{"formula": "GaSe", "sg": "C2/m", "case": "sheet, 1 layer", "xc": "r2SCAN+D3(BJ)", "conduction-band effective mass [m_e]": 0.27}
{"formula": "lonsdaleite germanium(0001)", "case": "10.0 Å film, hydrogen-capped", "xc": "rSCAN", "computed smallest valence-to-conduction band gap at the same k-point [eV]": 0.347}
{"formula": "ruthenium(IV) oxide(001)", "sg": "Pa-3", "case": "9.6 Å film", "xc": "PBEsol", "E_vac − EF [eV]": 5.09, "experimental value": "RuO2 (tetragonal, P42/mnm): work function = 5.2 eV"}
{"formula": "CSi3", "sg": "P3m1", "case": "neutral Si vacancy (next to 1 C), 36-atom cell, C-rich", "xc": "PET-OMat-S (machine-learned potential)", "E_f [eV]": -0.04}